DFT results

MgSn2 [R-3m] / GGA-PBEsol / density of states within about 0.2 eV of the Fermi level 0.316 states/eV per atom / mean Fermi velocity 8.426 10⁵ m/s / shear modulus (Hill average) 16.89 GPa / Young's modulus (Hill average) 44.63 GPa / elastic constant C11 63.59 GPa / elastic constant C12 30.17 GPa
NbCu3 [P4/mmm, no. 123] / WC / density of states within about 0.2 eV of the Fermi level 0.514 states/eV per atom / mean Fermi velocity 5.412 10⁵ m/s